At the r2SCAN meta-GGA level, Mg3N2 (C2/m) shows a density of 2.71 g/cm³, an energy above competing phases of 108 meV/atom and a cohesive energy of 3.76 eV/atom. Experimentally, Mg3N2 (Ia-3) has a density of 2.712 g/cm³ (298 K) and a cohesive energy of 442.96 kcal/mol (enthalpy of atomisation at 298.15 K).
According to r2SCAN meta-GGA, Th3Sc2Be3O12 (Ia-3d) has a density of 7.15 g/cm³, an energy above competing phases of 160 meV/atom and a cohesive energy of 7.15 eV/atom.
At the r2SCAN meta-GGA level, Ag2SiAs2 (I-42d) shows a density of 6.35 g/cm³, an energy above competing phases of 54 meV/atom and a cohesive energy of 3.24 eV/atom.
According to r2SCAN meta-GGA, Bi2Dy2Pr2O8BrCl (P4mm) has a density of 7.41 g/cm³ and an energy above competing phases of 42 meV/atom.
According to r2SCAN+rVV10, V3NbO10 (P-4m2) has a density of 3.75 g/cm³, an energy above competing phases of 98 meV/atom and a cohesive energy of 6.10 eV/atom.
According to r2SCAN meta-GGA, strontium tungsten oxide (P21/c) has a density of 5.92 g/cm³, an energy above competing phases of 65 meV/atom and a cohesive energy of 6.35 eV/atom. Experimentally, SrWO4 (scheelite, I41/a) has a density of 6.354 g/cm³.
At the DFT (PBEsol) level, Fe4Li2B5 (Fmmm) shows a density of 4.92 g/cm³, an energy above competing phases of 234 meV/atom and a states at Fermi level of 0.44 per eV per atom.
According to r2SCAN meta-GGA, BaMgTe2O6 (Pnma) has a density of 5.49 g/cm³ and a cohesive energy of 4.54 eV/atom.
At the r2SCAN meta-GGA level, Nb10Ta5Ba2O32 (R3) shows a density of 6.91 g/cm³, an energy above competing phases of 1 meV/atom and a cohesive energy of 7.02 eV/atom.
At the r2SCAN meta-GGA level, NiFeSi2 (P21) shows a density of 6.59 g/cm³, an energy above competing phases of -4 meV/atom, a cohesive energy of 5.05 eV/atom and a states at Fermi level of 0.10 per eV per atom.
At the r2SCAN meta-GGA level, Al3ZnGeN5 (P21) shows a density of 4.45 g/cm³, an energy above competing phases of 10 meV/atom and a cohesive energy of 5.11 eV/atom.
According to r2SCAN meta-GGA, Mg4P6N12Te (P1) has a density of 3.30 g/cm³, an energy above competing phases of 148 meV/atom and a cohesive energy of 4.59 eV/atom.
At the r2SCAN+rVV10 level, Hg2GeTe4 (Pmn21) shows a density of 7.02 g/cm³ and a cohesive energy of 2.33 eV/atom.
According to r2SCAN+rVV10, Ge3SiTe6 (R-3) has a density of 4.99 g/cm³, an energy above competing phases of -1 meV/atom and a cohesive energy of 3.27 eV/atom.
At the r2SCAN meta-GGA level, Al4ZnON4 (R3m) shows a density of 3.82 g/cm³, an energy above competing phases of 43 meV/atom and a cohesive energy of 5.40 eV/atom.
At the r2SCAN+rVV10 level, Cs4Fe3AuAl3H18 (R3) shows a density of 4.23 g/cm³ and a cohesive energy of 2.81 eV/atom.
According to r2SCAN meta-GGA, BiYRa2O6 (Fm-3m) has a density of 8.58 g/cm³, an energy above competing phases of -120 meV/atom and a cohesive energy of 5.25 eV/atom.
At the r2SCAN+U level, K3CuO2 (Ibam) shows a density of 2.99 g/cm³ and an energy above competing phases of 82 meV/atom.
At the r2SCAN+rVV10 level, AlCd2KTe4 (I-42m) shows a density of 4.86 g/cm³, an energy above competing phases of 90 meV/atom and a cohesive energy of 2.81 eV/atom.
According to r2SCAN+U, Co4Mn5O10 (Cc) has a density of 4.93 g/cm³ and an energy above competing phases of 69 meV/atom.
According to r2SCAN meta-GGA, rock-salt lutetium(III) nitride has a density of 11.81 g/cm³, an energy above competing phases of -730 meV/atom and a cohesive energy of 6.63 eV/atom. When LuN (Fm-3m) is measured, the density is 11.59 g/cm³ (cubic, theoretical).
According to r2SCAN meta-GGA, magnesium metaborate (P21) has a density of 3.27 g/cm³ and a cohesive energy of 6.35 eV/atom.
According to r2SCAN meta-GGA, In2Cs2O3 (P21/c) has a density of 5.83 g/cm³, an energy above competing phases of 79 meV/atom and a cohesive energy of 3.52 eV/atom.
At the r2SCAN meta-GGA level, AlCa2SbO6 (P21/c) shows a density of 4.90 g/cm³, an energy above competing phases of -11 meV/atom and a cohesive energy of 5.52 eV/atom.